{"formula": "tetragonal BaLaAlTiO6(210) surface", "sg": "P4bm, No. 100", "xc": "PBEsol", "surface energy γ [J/m^2]": 1.31}
{"formula": "cubic copper nickel silicide (Cu2NiSi)", "sg": "F-43m, No. 216", "case": "(311)-oriented surface, ISPIN = 1", "xc": "r2SCAN", "surface energy γ [J/m^2]": 1.68}